Simulation summary

Calculations on the band of the Si-O stretch of OH bonded to Si (mixed with the motion of the slab's own bonds; bend of OH bonded to Si; the higher in wavenumber of 2 such; 2 modes per cell) at the reacting site after the step O-H* + SiMe2(NMe2)2 → O-SiMe2(NMe2)* + HNMe2 on OH-terminated α-cristobalite SiO2(101) with 4.9 single Si-OH groups per nm² (1.6 nm² cell) with GGA-PBEsol (remark: the product may have lower forms) yield an avg. bond length (stretching bonds) of 1.626 angstrom.